HfO2 (hafnium(IV) oxide) (C2/m, #12) by DFT (r2SCAN) → density 8.04 g/cm^3, formation energy ΔEcp relative to the most competing phases 82 meV atom⁻¹, cohesive energy per atom 7.73 eV/atom; vs experiment: HfO2 (phase not stated): density = 10.2 g/cm³, cohesive energy = 7.815 eV per atom (heats of formation)
MgAl10O16 (R3m) by DFT (r2SCAN) → volume per atom 9.3 Å^3/atom
CsAuUSe3 (Cmcm, #63) by r2SCAN+rVV10 (remark: the magnetic order is undecided) → total magnetic moment per atom 0.33 μB per atom
OsI3 (osmium(III) iodide) (P6_3/mcm, #193) by r2SCAN+D3 → incompressibility 17 GPa